Computed values

1. epsilon-dititanium nitride [P4_2/mnm, No. 136], +1.5% uniaxial strain along [110], other dimensions held: DFT-PBEsol lowest optical phonon at the zone centre (negative if imaginary) 78.38 cm⁻¹
2. ScAlN2 [P3m1, No. 156], +2% biaxial strain in the (11-20) plane: GLLB-SC calculated band gap 5.29 eV
3. Al5As2Sb3 [R3m, No. 160]: PET-OMat-S (machine-learned potential) shear modulus (Hill average) 31.04 GPa, Young's modulus (Hill average) 78.29 GPa, elastic constant C11 99.42 GPa, elastic constant C12 33.65 GPa, elastic constant C13 28.63 GPa, elastic constant C33 111.4 GPa
4. strontium nitride chloride [R-3m, No. 166], on the lattice of Ba2NCl: DFT-r2SCAN mean distance to the nearest neighbour 2.904 Å, mean distance from the Sr site to its 3 nearest neighbours 2.739 Å
5. Ti5In [P-62m, No. 189], -0.5% biaxial strain in the (0001) plane: DFT-r2SCAN strain normal to the (0001) plane 0.316 %
6. CdY4Zn2Al [R-3m, No. 166]: DFT-HSE06 energy of formation -0.43 eV per atom
7. Nb4SiGe3Se4 [I-42m, No. 121]: DFT-r2SCAN density of states within about 0.4 eV of the Fermi level 0.422 states/eV per atom
8. Al2TeSe4 [I4/m, No. 87], +1% biaxial strain in the (001) plane: DFT-HSE06 calculated band gap 2.23 eV
9. Al2ZrO5 [Cmcm], +0.5% biaxial strain in the (001) plane: DFT-r2SCAN volume 11.2 Å³ per atom
10. full-Heusler Co2FeAl: EAM (force field) volume 12.2 Å³ per atom
11. PtAlO4 [Cmmm, No. 65]: DFT-r2SCAN density 7.996 g/cm³, mean distance to the nearest neighbour 1.910 Å, lattice constant a 6.232 Å, lattice constant b 6.366 Å, lattice constant c 2.995 Å, mean distance from the Pt site to its 6 nearest neighbours 1.961 Å
12. HgBe3S3Se [R3m], +1% uniaxial strain along [11-20]: DD-r²SCANH calculated smallest direct gap 2.648 eV